Computed values

At the r2SCAN+rVV10 level, the band of the O-H stretch of hydrogen-bonded OH bonded to Si (the highest in wavenumber of 3 such; one mode per cell) at the reacting site after the step O-H* + Hf(NMe2)4 → O-Hf(NMe2)3* + HNMe2 on OH-terminated 4H-SiC(0001) (one OH per surface Si atom) (in-plane cell area of 1.0 nm²) (remark: an idealized termination; the product may have lower forms; rough for a hydrogen-bonded group) shows an anharmonic frequency (Morse estimate) of 3441 cm-1.
At the r2SCAN+rVV10 level, the band of the S-H stretch of weakly hydrogen-bonded SH bonded to Si and Zn (one mode per cell) at the reacting site after the step S-H* + SiMe3(NMe2) → S-SiMe3* + HNMe2 on zinc-blende ZnS(110) with 1 ML of H2S (one per surface Zn), one-third dissociated into SH and H (in-plane cell area of 1.2 nm²) (remark: the product may have lower forms; rough for a hydrogen-bonded group) shows an anharmonic frequency (Morse estimate) of 2492 cm-1.
At the r2SCAN+rVV10 level, the band of the antisymmetric N-H stretch of hydrogen-bonded NH2 bonded to Si (one mode per cell) at the reacting site after the step N-H* + Hf(NMe2)4 → N-Hf(NMe2)3* + HNMe2 on amorphous Si3N4 with 4.3 NH2 and 4.3 NH per nm² (1.2 nm² cell) (remark: such values missed their lab check in r2SCAN+rVV10; one small patch, and a learned potential made the glass; the product may have lower forms; rough for a hydrogen-bonded group) shows an anharmonic frequency (Morse estimate) of 3472 cm-1.
At the r2SCAN+rVV10 level, the band of the O-H stretch of hydrogen-bonded OH bonded to two Hf (the higher in wavenumber of 2 such; one mode per cell) at the reacting site after the step O-H* + O-HfCl3* → (O)2HfCl2* + HCl (earlier: HfCl4 binds at O-H and loses Cl as HCl) on a-HfO2 terminated by OH at an areal density of 6.7 nm⁻² (in-plane cell area of 1.2 nm²) (remark: such values missed their lab check in r2SCAN+rVV10; one small patch, and a learned potential made the glass; the product may have lower forms; rough for a hydrogen-bonded group) shows an anharmonic frequency (Morse estimate) of 3462 cm-1.
According to r2SCAN+rVV10, the band of the O-H stretch of weakly hydrogen-bonded OH bonded to Si (one mode per cell) at the reacting site before the step O-HfCl3* + H2 → O-HfHCl2* + HCl (earlier: HfCl4 binds at O-H and loses Cl as HCl) on (101) surface of α-cristobalite SiO2 with 4.9 Q³ silanols/nm² (in-plane cell area of 1.6 nm²) (remark: such values missed their lab check in r2SCAN+rVV10; rough for a hydrogen-bonded group) has an anharmonic frequency (Morse estimate) of 3585 cm-1.
At the r2SCAN+rVV10 level, the band of the O-H stretch of weakly hydrogen-bonded OH bonded to Ga and In (one mode per cell) at the reacting site after the step O-Si(SiCl3)Cl2* + H2O → O-Si(SiCl3)Cl(OH)* + HCl (earlier: Si2Cl6 binds at O-H and loses Cl as HCl; SiCl3 = trichlorosilyl) on a-InGaZnO4 terminated by OH at an areal density of 6.9 nm⁻² (in-plane cell area of 1.2 nm²) (remark: such values missed their lab check in r2SCAN+rVV10; one small patch, and a learned potential made the glass; the product may have lower forms; rough for a hydrogen-bonded group) shows an anharmonic frequency (Morse estimate) of 3524 cm-1.
At the r2SCAN+rVV10 level, the band of the O-H stretch of hydrogen-bonded OH bonded to two Al (the higher in wavenumber of 2 such; one mode per cell) at the reacting site before the step O-H* + O-Hf(OH)3* → (O)2Hf(OH)2* + H2O (earlier: HfCl4 binds at O-H and loses Cl as HCl, then H2O replaces the grafted group's Cl with OH, releasing HCl (three times)) on α-Al2O3(0001) (hydroxylated, bridging OH: 15.3 nm⁻²) (in-plane cell area of 1.4 nm²) (remark: such values missed their lab check in r2SCAN+rVV10; rough for a hydrogen-bonded group) shows an anharmonic frequency (Morse estimate) of 3470 cm-1.